DFT results

* HgCdSi2As4 in I-4: r2SCAN electron effective mass m* 0.06 m_e
* tetragonal BaTl2In2 in I4/mmm: r²SCAN, from the optical spectrum ħω_p (Drude) 4.03 eV
* orthorhombic BiMgO2Cl in Cmcm: G0W0 with spin-orbit coupling calculated Eg 4.96 eV
* V2O5 in P4/n: r2SCAN optical permittivity ε_opt 5.37, min. optical phonon freq. 96 1/cm, wavenumber of the highest vibrational mode at the Brillouin zone center with TO–LO splitting 1069 1/cm, highest principal index of refraction 2.48, largest principal value of Z*(V) 8.08 e [experimental value: V2O5 (Pmmn): electronic permittivity 4]